Calculated properties

## MoCrO5S [Pm, #6], free-standing 2D crystal, 2 layers
DFT (PBE) results
remark: doubtful
ionization potential: 7.93 eV

## alpha-cristobalite SiO2(001) surface, 7.1 Å film
PBE0@PBE results
ionization potential: 9.92 eV
measured: SiO2 (amorphous): ionisation energy = 9.4 eV